Computed values

RPBE predicts that a (0001)-oriented Li2MgPb surface (space group P63/mmc) (17.3 Å slab) (remark: doubtful: the k-mesh, or the interpolation on it, may be too coarse) has a work function φ of 2.93 eV.

PBE+D3(BJ) gives an isolated sheet of 1T-TiSe2 (1 ML) a work function φ of 5.29 eV.

DFT-PBE gives a neutral Sb_{Te} center (next to 3 Ge and 3 Sb) in a sheet of GeSb2Te4 (28-atom supercell) (remark: doubtful) a work function φ of 5.08 eV.

PW91 predicts that a (010) film of Ta2AsP (about 8 Å thick ({100} on the underlying tetragonal axes), with Bi for the outermost As) has a work function φ of 4.39 eV.

DFT (LDA) gives a film, in (100) orientation, of Ag3Sn (approximately 7 Å thick, with Cu on the outermost Ag sites) a work function φ of 4.72 eV.

DFT (LDA) predicts that a (110)-oriented NbAs surface (space group I41md) (7.3 Å slab) has a work function φ of 4.33 eV.

DFT (LDA) gives a (110)-oriented WMoSi4 surface (space group P4/mmm) (9.0 Å slab) a work function φ of 4.54 eV.

DFT-PBEsol gives a (010)-oriented CrNiTe2 surface (space group Imm2) (11.4 Å slab) a work function φ of 4.45 eV.